First-principles data

Pb2SSeSn2Te2 (space group Pm)
functional: DFT-HSE06
energy of mixing from PbSnSTe and PbSnSeTe in the P21/m structure: 1.060 meV/atom